We ran scalar-relativistic ωB97M-V on a free pair of neutral nickel and lead atoms (lowest electronic state found, relative to the separate atoms) (remark: not checked against measurements) and found that its interatomic potential energy U(r) at r = 0.8 Å is 492.7 eV and its interatomic potential energy U(r) at r = 0.9 Å is 304.6 eV.

We ran scalar-relativistic LDA on a free pair of neutral copper and tin atoms (lowest electronic state found, relative to the separate atoms) (remark: not checked against measurements) and found that its interatomic potential energy U(r) at r = 0.7 Å is 662.3 eV, its interatomic potential energy U(r) at r = 0.8 Å is 405.2 eV, its interatomic potential energy U(r) at r = 0.9 Å is 254.2 eV, its interatomic potential energy U(r) at r = 1 Å is 158.9 eV, its interatomic potential energy U(r) at r = 1.1 Å is 97.93 eV and its interatomic potential energy U(r) at r = 1.2 Å is 60.24 eV.

When a free pair of neutral zirconium and mercury atoms (lowest electronic state found, relative to the separate atoms) is calculated with scalar-relativistic CCSD(T) (remark: not checked against measurements), the interatomic potential energy U(r) at r = 0.35 Å is 10772.2 eV, the interatomic potential energy U(r) at r = 1 Å is 270.0 eV, the interatomic potential energy U(r) at r = 1.1 Å is 173.0 eV, the interatomic potential energy U(r) at r = 1.2 Å is 113.2 eV, the interatomic potential energy U(r) at r = 1.3 Å is 75.45 eV and the interatomic potential energy U(r) at r = 1.4 Å is 50.99 eV.

We ran scalar-relativistic MP2 on a free pair of neutral technetium and tantalum atoms (lowest electronic state found, relative to the separate atoms) (remark: not checked against measurements; lacks spin-orbit coupling, which matters here; less sure, as one determinant describes the pair poorly) and found that its interatomic potential energy U(r) at r = 1.3 Å is 36.70 eV and its interatomic potential energy U(r) at r = 2 Å is -4.964 eV.

We ran scalar-relativistic LDA on a free pair of neutral neon and copper atoms (lowest electronic state found, relative to the separate atoms) (remark: not checked against measurements) and found that its interatomic potential energy U(r) at r = 1.6 Å is 1.789 eV, its interatomic potential energy U(r) at r = 1.8 Å is 0.669 eV, its interatomic potential energy U(r) at r = 2 Å is 0.254 eV, its interatomic potential energy U(r) at r = 2.2 Å is 0.086 eV, its interatomic potential energy U(r) at r = 2.4 Å is 0.012 eV and its interatomic potential energy U(r) at r = 2.6 Å is -0.020 eV.

When a free pair of neutral strontium and silver atoms (lowest electronic state found, relative to the separate atoms) is calculated with scalar-relativistic r2SCAN (remark: not checked against measurements), the interatomic potential energy U(r) at r = 0.3 Å is 10626.2 eV, the interatomic potential energy U(r) at r = 0.35 Å is 7240.4 eV, the interatomic potential energy U(r) at r = 0.4 Å is 5118.0 eV, the interatomic potential energy U(r) at r = 0.45 Å is 3599.1 eV, the interatomic potential energy U(r) at r = 0.5 Å is 2605.5 eV and the interatomic potential energy U(r) at r = 0.6 Å is 1480.3 eV.

When a free pair of neutral iron and tellurium atoms (lowest electronic state found, relative to the separate atoms) is calculated with scalar-relativistic CCSD(T) (remark: not checked against measurements), the interatomic potential energy U(r) at r = 0.3 Å is 8469.6 eV, the interatomic potential energy U(r) at r = 0.35 Å is 5724.7 eV, the interatomic potential energy U(r) at r = 0.4 Å is 4006.7 eV, the interatomic potential energy U(r) at r = 0.45 Å is 2893.5 eV, the interatomic potential energy U(r) at r = 0.5 Å is 2085.4 eV and the interatomic potential energy U(r) at r = 0.6 Å is 1115.2 eV.

When an isolated pair of neutral Cl and Cr atoms (lowest electronic state found, relative to the separate atoms) is calculated with scalar-relativistic LDA (remark: not checked against measurements), the interatomic potential energy U(r) at r = 1.8 Å is -3.175 eV and the interatomic potential energy U(r) at r = 2 Å is -4.355 eV.

When an isolated pair of neutral Cs and Hf atoms (lowest electronic state found, relative to the separate atoms) is calculated with scalar-relativistic CCSD(T) (remark: not checked against measurements), the interatomic potential energy U(r) at r = 0.4 Å is 8460.2 eV, the interatomic potential energy U(r) at r = 0.8 Å is 777.2 eV, the interatomic potential energy U(r) at r = 0.9 Å is 485.7 eV, the interatomic potential energy U(r) at r = 1 Å is 315.1 eV and the interatomic potential energy U(r) at r = 1.1 Å is 208.7 eV.

We ran scalar-relativistic r2SCAN on an isolated pair of neutral Ti and Rb atoms (lowest electronic state found, relative to the separate atoms) (remark: not checked against measurements; r2SCAN's free Ti atom has a configuration that isn't the lowest in CCSD(T)) and found that its interatomic potential energy U(r) at r = 2.8 Å is -0.278 eV.

We ran scalar-relativistic ωB97M-V on an isolated pair of neutral Au atoms (lowest electronic state found, relative to the separate atoms) (remark: not checked against measurements) and found that its interatomic potential energy U(r) at r = 0.45 Å is 8152.3 eV, its interatomic potential energy U(r) at r = 0.5 Å is 5651.0 eV, its interatomic potential energy U(r) at r = 0.6 Å is 2935.1 eV, its interatomic potential energy U(r) at r = 0.7 Å is 1642.8 eV, its interatomic potential energy U(r) at r = 0.8 Å is 959.2 eV and its interatomic potential energy U(r) at r = 0.9 Å is 579.0 eV.

We ran scalar-relativistic LDA on a free pair of neutral lithium and molybdenum atoms (lowest electronic state found, relative to the separate atoms) (remark: not checked against measurements) and found that its interatomic potential energy U(r) at r = 0.8 Å is 64.46 eV, its interatomic potential energy U(r) at r = 0.9 Å is 40.46 eV, its interatomic potential energy U(r) at r = 1 Å is 25.38 eV, its interatomic potential energy U(r) at r = 1.1 Å is 15.99 eV, its interatomic potential energy U(r) at r = 1.2 Å is 10.26 eV and its interatomic potential energy U(r) at r = 1.3 Å is 6.812 eV.

We ran scalar-relativistic LDA on a free pair of neutral potassium and antimony atoms (lowest electronic state found, relative to the separate atoms) (remark: not checked against measurements) and found that its interatomic potential energy U(r) at r = 0.25 Å is 10008.5 eV, its interatomic potential energy U(r) at r = 0.3 Å is 6611.4 eV, its interatomic potential energy U(r) at r = 0.35 Å is 4458.6 eV, its interatomic potential energy U(r) at r = 0.4 Å is 3130.6 eV, its interatomic potential energy U(r) at r = 0.45 Å is 2274.1 eV and its interatomic potential energy U(r) at r = 0.5 Å is 1702.9 eV.

When an isolated pair of neutral Zn and Se atoms (lowest electronic state found, relative to the separate atoms) is calculated with scalar-relativistic PBE0 (remark: not checked against measurements), the interatomic potential energy U(r) at r = 2 Å is -0.951 eV and the interatomic potential energy U(r) at r = 2.2 Å is -1.174 eV.

When a free pair of neutral vanadium and iron atoms (lowest electronic state found, relative to the separate atoms) is calculated with scalar-relativistic PBE0 (remark: not checked against measurements), the interatomic potential energy U(r) at r = 0.2 Å is 11046.6 eV, the interatomic potential energy U(r) at r = 0.25 Å is 6732.6 eV, the interatomic potential energy U(r) at r = 0.3 Å is 4304.3 eV, the interatomic potential energy U(r) at r = 0.35 Å is 2893.8 eV, the interatomic potential energy U(r) at r = 0.4 Å is 2040.4 eV and the interatomic potential energy U(r) at r = 0.45 Å is 1486.8 eV.

When an isolated pair of neutral H and Rb atoms (lowest electronic state found, relative to the separate atoms) is calculated with scalar-relativistic MP2 (remark: not checked against measurements; less sure, as one determinant describes the pair poorly), the interatomic potential energy U(r) at r = 0.7 Å is 39.60 eV.

When a free pair of neutral carbon and chromium atoms (lowest electronic state found, relative to the separate atoms) is calculated with scalar-relativistic Hartree-Fock (remark: not checked against measurements), the interatomic potential energy U(r) at r = 0.1 Å is 10420.6 eV, the interatomic potential energy U(r) at r = 0.125 Å is 7295.0 eV, the interatomic potential energy U(r) at r = 0.15 Å is 5351.6 eV, the interatomic potential energy U(r) at r = 0.2 Å is 3107.9 eV, the interatomic potential energy U(r) at r = 0.25 Å is 1928.7 eV and the interatomic potential energy U(r) at r = 0.3 Å is 1267.2 eV.

When a free pair of neutral barium and platinum atoms (lowest electronic state found, relative to the separate atoms) is calculated with scalar-relativistic Hartree-Fock (remark: not checked against measurements; lacks spin-orbit coupling, which matters here), the interatomic potential energy U(r) at r = 1.2 Å is 138.5 eV, the interatomic potential energy U(r) at r = 1.3 Å is 87.84 eV, the interatomic potential energy U(r) at r = 1.4 Å is 55.73 eV, the interatomic potential energy U(r) at r = 1.5 Å is 35.14 eV, the interatomic potential energy U(r) at r = 1.6 Å is 21.86 eV and the interatomic potential energy U(r) at r = 1.8 Å is 7.715 eV.

When an isolated pair of neutral Ar and Bi atoms (lowest electronic state found, relative to the separate atoms) is calculated with scalar-relativistic PBE0 (remark: not checked against measurements; lacks spin-orbit coupling, which matters here), the interatomic potential energy U(r) at r = 1.6 Å is 21.48 eV, the interatomic potential energy U(r) at r = 1.8 Å is 10.68 eV, the interatomic potential energy U(r) at r = 2 Å is 5.566 eV, the interatomic potential energy U(r) at r = 2.2 Å is 3.171 eV, the interatomic potential energy U(r) at r = 2.4 Å is 2.086 eV and the interatomic potential energy U(r) at r = 2.6 Å is 1.271 eV.

When a free pair of neutral boron and carbon atoms (lowest electronic state found, relative to the separate atoms) is calculated with scalar-relativistic MP2 (remark: not checked against measurements), the interatomic potential energy U(r) at r = 0.6 Å is 59.06 eV, the interatomic potential energy U(r) at r = 0.7 Å is 36.02 eV, the interatomic potential energy U(r) at r = 0.9 Å is 9.660 eV, the interatomic potential energy U(r) at r = 1 Å is 3.287 eV, the interatomic potential energy U(r) at r = 1.1 Å is -0.681 eV and the interatomic potential energy U(r) at r = 1.2 Å is -2.680 eV.

We ran scalar-relativistic Hartree-Fock on a free pair of neutral helium and mercury atoms (lowest electronic state found, relative to the separate atoms) (remark: not checked against measurements) and found that its interatomic potential energy U(r) at r = 2.4 Å is 0.385 eV, its interatomic potential energy U(r) at r = 2.6 Å is 0.225 eV, its interatomic potential energy U(r) at r = 2.8 Å is 0.131 eV and its interatomic potential energy U(r) at r = 3 Å is 0.076 eV.

When a free pair of neutral scandium and chromium atoms (lowest electronic state found, relative to the separate atoms) is calculated with scalar-relativistic PBE0 (remark: not checked against measurements), the interatomic potential energy U(r) at r = 0.2 Å is 9542.6 eV, the interatomic potential energy U(r) at r = 0.25 Å is 5952.9 eV, the interatomic potential energy U(r) at r = 0.3 Å is 3859.1 eV, the interatomic potential energy U(r) at r = 0.35 Å is 2583.1 eV, the interatomic potential energy U(r) at r = 0.4 Å is 1795.7 eV and the interatomic potential energy U(r) at r = 0.45 Å is 1296.5 eV.

When a free pair of neutral selenium and gold atoms (lowest electronic state found, relative to the separate atoms) is calculated with scalar-relativistic r2SCAN (remark: not checked against measurements), the interatomic potential energy U(r) at r = 0.35 Å is 9201.9 eV, the interatomic potential energy U(r) at r = 0.4 Å is 6334.4 eV, the interatomic potential energy U(r) at r = 0.45 Å is 4471.5 eV, the interatomic potential energy U(r) at r = 0.5 Å is 3186.5 eV, the interatomic potential energy U(r) at r = 0.6 Å is 1678.4 eV and the interatomic potential energy U(r) at r = 0.7 Å is 955.0 eV.

We ran scalar-relativistic Hartree-Fock on a free pair of neutral boron and zinc atoms (lowest electronic state found, relative to the separate atoms) (remark: not checked against measurements) and found that its interatomic potential energy U(r) at r = 1.4 Å is 5.431 eV, its interatomic potential energy U(r) at r = 1.5 Å is 3.568 eV, its interatomic potential energy U(r) at r = 1.6 Å is 2.345 eV, its interatomic potential energy U(r) at r = 1.8 Å is 0.814 eV and its interatomic potential energy U(r) at r = 2 Å is 0.131 eV.

When a free pair of neutral vanadium and bismuth atoms (lowest electronic state found, relative to the separate atoms) is calculated with scalar-relativistic MP2 (remark: not checked against measurements), the interatomic potential energy U(r) at r = 0.45 Å is 3427.9 eV, the interatomic potential energy U(r) at r = 0.5 Å is 2500.6 eV, the interatomic potential energy U(r) at r = 0.6 Å is 1383.3 eV, the interatomic potential energy U(r) at r = 0.7 Å is 790.9 eV, the interatomic potential energy U(r) at r = 0.8 Å is 476.1 eV and the interatomic potential energy U(r) at r = 0.9 Å is 301.1 eV.

When an isolated pair of neutral Ar and Re atoms (lowest electronic state found, relative to the separate atoms) is calculated with scalar-relativistic LDA (remark: not checked against measurements; lacks spin-orbit coupling, which matters here), the interatomic potential energy U(r) at r = 1 Å is 138.1 eV, the interatomic potential energy U(r) at r = 1.1 Å is 88.40 eV, the interatomic potential energy U(r) at r = 1.2 Å is 57.54 eV, the interatomic potential energy U(r) at r = 1.3 Å is 37.96 eV, the interatomic potential energy U(r) at r = 1.4 Å is 24.92 eV and the interatomic potential energy U(r) at r = 1.5 Å is 16.40 eV.

When a free pair of neutral cesium and osmium atoms (lowest electronic state found, relative to the separate atoms) is calculated with scalar-relativistic MP2 (remark: not checked against measurements; less sure, as one determinant describes the pair poorly), the interatomic potential energy U(r) at r = 1 Å is 334.0 eV.

When a free pair of neutral lithium and sulfur atoms (lowest electronic state found, relative to the separate atoms) is calculated with scalar-relativistic CCSD(T) (remark: not checked against measurements; less sure, as one determinant describes the pair poorly), the interatomic potential energy U(r) at r = 0.2 Å is 1198.0 eV.

When a free pair of neutral helium and neon atoms (lowest electronic state found, relative to the separate atoms) is calculated with scalar-relativistic PBE0 (remark: the same calculation in r2SCAN missed its lab check on noble gases' repulsion below 80 eV), the interatomic potential energy U(r) at r = 2 Å is 0.122 eV, the interatomic potential energy U(r) at r = 2.2 Å is 0.043 eV and the interatomic potential energy U(r) at r = 2.4 Å is 0.012 eV.

When an isolated pair of neutral Be and Pt atoms (lowest electronic state found, relative to the separate atoms) is calculated with scalar-relativistic PBE0 (remark: not checked against measurements; lacks spin-orbit coupling, which matters here), the interatomic potential energy U(r) at r = 1.3 Å is 5.118 eV, the interatomic potential energy U(r) at r = 1.4 Å is 1.405 eV, the interatomic potential energy U(r) at r = 1.5 Å is -0.893 eV and the interatomic potential energy U(r) at r = 1.6 Å is -2.255 eV.

When a free pair of neutral nitrogen and vanadium atoms (lowest electronic state found, relative to the separate atoms) is calculated with scalar-relativistic LDA (remark: not checked against measurements), the interatomic potential energy U(r) at r = 0.1 Å is 11609.6 eV, the interatomic potential energy U(r) at r = 0.125 Å is 8117.3 eV, the interatomic potential energy U(r) at r = 0.15 Å is 5945.7 eV, the interatomic potential energy U(r) at r = 0.2 Å is 3444.2 eV, the interatomic potential energy U(r) at r = 0.25 Å is 2136.6 eV and the interatomic potential energy U(r) at r = 0.3 Å is 1405.6 eV.

When an isolated pair of neutral Mg and Al atoms (lowest electronic state found, relative to the separate atoms) is calculated with scalar-relativistic Hartree-Fock (remark: not checked against measurements), the interatomic potential energy U(r) at r = 1.4 Å is 13.14 eV, the interatomic potential energy U(r) at r = 1.5 Å is 10.08 eV, the interatomic potential energy U(r) at r = 1.6 Å is 7.699 eV, the interatomic potential energy U(r) at r = 1.8 Å is 4.367 eV, the interatomic potential energy U(r) at r = 2 Å is 2.436 eV and the interatomic potential energy U(r) at r = 2.2 Å is 1.301 eV.